Calculations on an ordered monolayer of the thiol C12H23F3S (R-SH → RS* + ½ H2, R = 12,12,12-trifluorododecyl) on bare Al(111) surface (surface density 3.63 molecules per nm², 1 in each cell) with optB88-vdW on rev-vdW-DF2 geometries (remark: not checked against measurements; noisy by about 0.05 eV) yield a work function of the uncoated surface of 4.23 eV.